First-principles data

Q: What does r2SCAN+rVV10 give for a surface N atom (bonded to 2 Al, and to Mo of the adsorbate; 0.2 Å above the adsorbate-free surface's top heavy atom) beside reacted MoO2Cl2 (split into ClMoO2 (on Al and N) and Cl (on Al)) on bare AlN(10-10) (coverage 1.08 per nm²) (remark: other products may be lower)?
A: The d_N-Al is 1.89 Å and the N–Mo(ads) bond length is 1.84 Å.